Computed values

When a Zn atom (neighbours O at 2.00, 2.00, 2.04 and 2.18 Å; H at 1.88 Å; nearest metal In at 3.14 Å; 1.88 Å from the defect) at two interstitial H from a split H2 (charge 0; as one H on metal and a hydroxyl; the metals nearest to either H are Zn at 1.9 Å, In at 1.9 Å, Ga at 2.4 Å, In at 2.5 Å and Zn at 3.2 Å) in amorphous InGaZnO4 of low density (4.75 g/cm³) is calculated with LAK on r2SCAN geometries (remark: such values missed their lab check; a learned potential made the glass), the zinc-67 quadrupolar coupling C_Q is 12.5 MHz and the EFG tensor asymmetry is 0.62.
We ran DFT (r2SCAN) on a Zn atom (bonded to 4 O; 2.91 Å from the defect) at interstitial H (charge -1; as a hydroxyl; nearest metals Ga at 2.4 Å, In at 2.5 Å, Ga at 2.7 Å, Zn at 2.7 Å and In at 2.7 Å) in a-InGaZnO (In:Ga:Zn = 2:1:1) (remark: such values missed their lab check; a learned potential made the glass; metals trap two of the electrons, and in HSE06 such forms are almost never as stable as charge +1; includes a lasting rearrangement of the glass) and found that its zinc-67 quadrupolar coupling C_Q is 10.8 MHz and its EFG tensor asymmetry is 0.59.
When a Zn atom (bonded to 4 O at 1.96 to 2.04 Å) in amorphous Ga-Zn oxide (Ga:Zn = 1:2) (defect-free, quenched sample 5) is calculated with HSE06 on r2SCAN geometries (remark: such values missed their lab check; a learned potential made the glass), the zinc-67 quadrupolar coupling C_Q is 23.8 MHz.
When a Zn atom (bonded to 4 O at 1.96 to 2.06 Å) in amorphous Ga-Zn oxide (Ga:Zn = 1:5) (defect-free, quenched sample 3) is calculated with HSE06 on r2SCAN geometries (remark: such values missed their lab check; a learned potential made the glass), the zinc-67 quadrupolar coupling C_Q is -20.5 MHz.